Calculated properties

Within DFT (LDA), TaVN2 (P-6m2) (remark: doubtful: it includes the strain energy of another functional's geometry) is found to have a formation energy per atom of -1.5 eV atom⁻¹.
rock-salt SiC (Fm-3m) was studied in DFT (PBEsol), where its near-Fermi-level density of states (DOS, window half-width ≈ 0.2 eV) equals 0.155 states/eV per atom, its average band velocity magnitude at E_F equals 5.059 10⁵ m/s and its ΔE (vs. R3m phase) equals 643.2 meV atom⁻¹.
Within PBE+SOC, rock-salt InP (Fm-3m) (in the unit cell of InAs) is found to have a near-Fermi-level density of states (DOS, window half-width ≈ 0.2 eV) of 0.611 states/eV per atom and an average band velocity magnitude at E_F of 6.723 10⁵ m/s.
Within PET-OMat-S (machine-learned potential), a nanosheet of BiSbSe2Te (biaxially strained in plane by +1%) is found to have an energy difference ΔE with respect to the unstrained lattice of 1.363 meV atom⁻¹ and a mean normal membrane stress (tension positive) of 0.694 N/m.
Within rSCAN, ZrTiGe2Si2 (C2) (+2% biaxial strain in the (001) plane) is found to have a near-Fermi-level density of states (DOS, window half-width ≈ 0.2 eV) of 0.333 states/eV per atom.
Ni3Au (Pm-3m) was studied in DFT (r2SCAN), where its total magnetic moment per atom equals 0.5 Bohr magnetons per atom. Measurements on Ni0.75Au0.25 (alloy, Fm-3m) find a saturation moment per atom of 0.32 μB (quenched solid solution, from saturation magnetisation extrapolated to 0 K).
In6Ga2Se5S3 (P3m1) (under uniaxial strain of -3% in the [1-100] direction) was studied in PBE+D3(BJ), where its mean lateral strain ε_lat equals 0.821 %.
Within PET-OMAD-S (machine-learned potential), KYPdO3 (Imm2) is found to have a lowest Γ-point phonon frequency excluding acoustic modes (imaginary reported as negative) of -103.3 cm^-1.